r²SCAN gives a neutral vacant calcium site (12-fold site) in trigonal Ca3Au2Zn2Sb4 (space group P-3m1) (44-atom cell) an average outward displacement of the defect's nearest neighbors of -0.013 angstrom and a largest displacement of a host atom of 0.172 angstrom.
r²SCAN predicts that an iridium atom occupying a strontium lattice site in cubic perovskite strontium titanium oxide (1 in 8) (remark: doubtful: the cell's symmetry or starting geometry may have kept it from a lower structure) has a net spin magnetisation per cell of 3 Bohr magnetons and a highest spin moment of any atom of 2.463 Bohr magnetons.
HSE06 predicts that the (010) surface of orthorhombic HfRhAl (space group Pnma) (8.5 Å film) has a theoretical E_gap of 0.00 eV.
r²SCAN predicts that a nitrogen atom occupying a carbon lattice site in monoclinic Ti3TaC (space group C2/m) (1 in 6) has a unit-cell edge length a of 9.680 angstrom, a unit cell dimension b of 4.228 angstrom, a unit-cell parameter c of 8.163 angstrom, a mean distance between the dopant and its 6 nearest neighbours of 2.079 angstrom and an atomic volume change ΔΩ/Ω0 of -0.486 %.
LDA gives the (010) surface of monoclinic PbCd2SeTe2 (space group Cm) (6.8 Å film) (remark: doubtful: it includes the strain energy of another functional's geometry) a surface energy of 0.33 J/m^2.
r²SCAN predicts that neutral interstitial platinum in orthorhombic ScPtGe (space group Pnma) (24-atom cell) has a largest displacement of a host atom of 0.640 angstrom.
r2SCAN+D3(BJ)+SOC predicts that the (100) surface of CsCaBr3 (space group Cmcm) (8.6 Å film) has an electron affinity of 1.93 eV.
In experiments on ZnAs2 (P21/c), the band gap is 0.92 eV. r²SCAN gives tetragonal ZnAs2 (zinc diarsenide) (space group P4_32_12) a theoretical largest Eg near the Fermi energy of 1.328 eV and a theoretical energy of the lowest unoccupied state relative to the highest occupied state of 1.328 eV.
HSE06 predicts that Pd substituting for Ni in LiZrNiIn (space group F-43m) (1 in 8) has a theoretical largest Eg near the Fermi energy of 0.738 eV and a theoretical energy of the lowest unoccupied state relative to the highest occupied state of 0.738 eV.
HSE06 gives a neutral vacant palladium site (13-fold site) in orthorhombic Pd4Sn (space group Fdd2) (30-atom cell) a density of states within about 0.4 eV of the Fermi energy of 0.371 states/eV per atom.
r²SCAN predicts that rhombohedral Zr2PdAl3 (space group R-3m) has a density of states within about 0.4 eV of the Fermi energy of 0.804 states/eV per atom.
AM05 predicts that a tellurium atom occupying an arsenic lattice site in tetragonal Al3AsSb2 (space group I-4m2) (1 in 9) has a theoretical largest Eg near the Fermi energy of 0.963 eV and a theoretical energy of the lowest unoccupied state relative to the highest occupied state of 0.000 eV.